First-principles data

| formula | symmetry | case | method | heat of formation [eV per atom] |
|---|---|---|---|---|
| fluoborite (Mg<sub>3</sub>(BO<sub>3</sub>)F<sub>3</sub>) | - | - | r2SCAN+rVV10 | -3.38 |
| Ti3HgN | Cmcm | - | DFT-r2SCAN | -0.95 |
| Tl<sub>2</sub>HfO<sub>3</sub> | Pnma, no. 62 | - | DFT-r2SCAN | -2.18 |
| Cs<sub>7</sub>Ag<sub>3</sub>Sn<sub>4</sub> | P-43m, no. 215 | - | DFT-PBE | -0.05 |
| TlNb<sub>2</sub>O<sub>4</sub>N | P2<sub>1</sub>/m, no. 11 | - | r2SCAN+rVV10 | -2.19 |
| NiCoTe<sub>2</sub> | P-3m1, no. 164 | treated as non-magnetic | DFT-r2SCAN | -0.04 |
| Ba<sub>4</sub>Cd<sub>3</sub>O<sub>4</sub>S<sub>3</sub> | P6<sub>3</sub>mc, no. 186 | - | DFT-r2SCAN | -2.00 |
| RbNa<sub>2</sub>BO<sub>3</sub> | Pmmn, no. 59 | - | DFT-r2SCAN | -1.94 |